Computed values

CuP3O9 in P212121
functional: HSE06
computed E_gap: 2.31 eV

C4N4S3 in Pbcn
functional: HSE06
computed E_gap: 3.59 eV

SrNbIr2Al in I-4m2
functional: r2SCAN
computed E_gap: 0.00 eV

tetragonal KCs2IF8 in #119
functional: HSE06
computed E_gap: 5.55 eV